| formula | case | method | remark | result |
|---|---|---|---|---|
| interstitial O near the interface of SiO2 on the polar faces of Al0.25Ga0.75N | 2.4 Å into the Al0.25Ga0.75N from interface 2, the N face, (000-1), of Al0.25Ga0.75N against SiO2, bonded to 2 Al + 2 Ga at charge +2, bonded to 2 Al + 1 Ga at charge -2 | HISS | one site in one model; a metastable level in HSE06; includes a wider rearrangement of the stack; the defect moves or rebonds away from this site; its depth differs with its charge; the same calculation in HSE06 missed its lab check | thermodynamic charge-state transition energy (+2/+1) from the valence band top of Al0.25Ga0.75N 2.06 eV; thermodynamic charge-state transition energy (+1/0) from the valence band top of Al0.25Ga0.75N 1.85 eV |
| V_N–H complex near the Si3N4/polar Al0.25Ga0.75N interface | a-Si3N4, 1.2 Å from interface 1 on metal-polar Al0.25Ga0.75N(0001) | HSE06 hybrid DFT | one site in one model; a metastable level; this method missed its lab check | thermodynamic charge-state transition energy (+1/0) from the valence band top of Al0.25Ga0.75N 2.05 eV |
| near-interface H_i at the Al0.25Ga0.75N(0001)/Al2O3 interface | depth 4.6 Å in amorphous Al2O3 from interface 2 (N-polar (000-1) Al0.25Ga0.75N/a-Al2O3), q = +1: bonded to 1 O, q = -1: bonded to 2 Al | HSE06 hybrid DFT | one site in one model; one charge is only metastable; its depth differs with its charge; this method missed its lab check | thermodynamic charge-state transition energy (+1/0) from the valence band top of Al0.25Ga0.75N 4.93 eV; conduction band minimum of Al0.25Ga0.75N minus the (+1/0) charge transition level -1.22 eV; ε(+1/0) − E_VBM, a-Al2O3 5.59 eV; trap depth below the conduction band of amorphous Al2O3, +1/0 transition -0.16 eV |